Simulation summary

breaking of the Si-Ge bond in a cluster model of SiGe, Si(GeH3)(OH)2-GeH3, on reaction with NH3 in the aqueous phase, explicit solvation by 3 further H2O, 1 mol dm⁻³ etchant, by an associative mechanism; LC-ωPBE-D3(BJ)/SMD//B3LYP-D4 (remark: this method missed its lab check; the change with temperature is unreliable; ωB97M-V's barriers for Ge and SiGe are far above those from measured etch rates); per-bond log10 TST rate (rate in s⁻¹) for 1 M etchant at T = 80 °C: -1.7